Calculated properties

According to r2SCAN+rVV10, Zr_W in tungstenite (WS2) in P63/mmc, #194 (1 of 8 replaced) (remark: doubtful) has a net spin magnetization integrated over the cell of 0.312 μ_B and a max. atomic spin moment ms of 0.050 μ_B.

According to DFT (LDA), a neutral rubidium-on-potassium antisite defect in MgKRbH4 in I4mm, #107 (63-atom host supercell, chemical potentials taken from the elemental phases) (remark: doubtful: it includes the strain energy of another functional's geometry) has a defect formation enthalpy ΔHf of -0.01 eV.

According to hybrid DFT (HSE06), a sheet of TlHCl2 in P21/m (2 layers) has a computed lowest direct bandgap of 4.282 eV.

According to DFT (r2SCAN), AlTiBr5Cl in P1, #1 has a D_calc of 4.168 g/cm³, an average nearest-neighbor distance ⟨dNN⟩ of 2.472 Å, a unit cell dimension a of 6.344 Å, a cell parameter along the b axis of 6.383 Å, a cell parameter along the c axis of 6.794 Å and an average distance between Br and its 2 nearest neighbours of 2.554 Å.

At the MACE-MPA-0 (machine-learned potential) level, Au4MnY in P4/mmm, #123 shows a V/N of 19.4 Å^3/atom.

According to PET-OMat-S+D3(BJ) (machine-learned potential), Rb2LiIrH6 in P-3m1 has a lowest optical phonon frequency at Γ (imaginary shown as negative) of 37.71 cm-1.

At the hybrid DFT (HSE06) level, the (11-20) surface of Mo2CoNiSi2 in R3m (7.7 Å film) shows a density of states within about 0.2 eV of the Fermi energy of 0.561 states/eV per atom.

According to DFT (LDA), the (100) surface of FePt2Ni in I-4m2 (3.7 Å film) has a total magnetic moment per atom of 1.15 μ_B/atom.

According to DFT-PBEsol, neutral Va_Co in Ga4Co2Fe in I4/mmm, #139 (28-atom simulation cell, with respect to the elemental phases) has a defect formation enthalpy ΔHf of 0.14 eV.

According to DFT (r2SCAN), AuPdSc2 in P4/mmm, #123 has a formation enthalpy of -0.91 eV per atom.

According to HISS, the (100) surface of CdCaBaAs2 in Cmc21, #36 (8.8 Å slab) (remark: doubtful: it includes the strain energy of another functional's geometry) has a surface energy of 0.85 J m-2.

According to GAM, Ta substituting for Pb in beta-PbO2 in P42/mnm (1 in 8) has a substitution energy of -6.14 eV.

At the SOGGA level, the (11-20) surface of LaNiO6I in P312 (5.2 Å film) shows an E_vac − EF of 5.85 eV.

According to DFT-PBEsol, the (11-20) surface of Bi2ZnO6 in P-31m, #162 (10.9 Å slab) has a CBM depth below vacuum of 7.15 eV.

At the HSE12s level, the (11-20) surface of Pt2YBaP2 in P-3m1, #164 (4.1 Å slab) shows a computed band gap of 0.00 eV.

According to DFT (r2SCAN), the (110) surface of Ga7Zr3 in C2/m, #12 (7.7 Å slab) has an E_vac − EF of 4.04 eV.

At the MS2 level, neutral Ni_Pd in NiPdSrSb2 in P4/nmm, #129 (30-atom simulation cell, with respect to the elemental phases) (remark: doubtful: it includes the strain energy of another functional's geometry) shows a defect formation enthalpy ΔHf of 0.69 eV.

At the DFT (r2SCAN) level, Au2YMg in P63/mmc, #194 shows a density of states within about 0.2 eV of the Fermi energy of 0.615 states/eV per atom.

At the DFT (r2SCAN) level, Pd2Si in P31m, #157 shows a unit cell dimension a of 6.471 Å and a cell parameter along the c axis of 3.501 Å.

According to HSE12s, neutral Va_O (3-fold site) in ReSc6O12 in R-3, #148 (periodic cell with 38 atoms) (remark: doubtful) has a computed max. energy gap near EF of 2.114 eV.

At the HSE12s level, a sheet of InSn2SbTe5 in Cmc21, #36 (2 layers thick) shows a computed band gap of 1.14 eV.

At the TM level, a neutral Mg vacancy (12-fold site) in Mg6ZnIn2 in P-62m (27-atom cell, from the pure elements) (remark: doubtful: it includes the strain energy of another functional's geometry) shows a defect formation enthalpy ΔHf of 1.14 eV.

According to DFT-PBEsol, Mg substituting for Au in Ag3AuSe2 in I4132 (1 in 4) has a substitution energy of -0.82 eV.

At the DFT (r2SCAN) level, the (11-20) surface of AlCrZrC in P-6m2, #187 (7.7 Å slab) (remark: doubtful: it includes the strain energy of another functional's geometry) shows a surface energy of 1.94 J m-2.